DFT results

compound & system & method & remark & mean nearest-neighbor distance of Ta [Å] & shortest nearest-neighbor distance of Ta [Å] & longest nearest-neighbor distance of Ta [Å] & displacement of Ta from the lattice site [Å] & mean nearest-neighbor distance of the replaced atom in the undoped host [Å] \\
\hline
Zn$_2$SnO$_4$ (P$_{4122}$) with 12.5% of the Sn sites occupied by Ta (1.5×10²¹ cm⁻³) & periodic array of neutral dopants, at the undoped r2SCAN lattice, site symmetry 2 & r²SCAN & not checked against measurements & 2.009 & 1.919 & 2.106 & 0.08 & 2.076 \\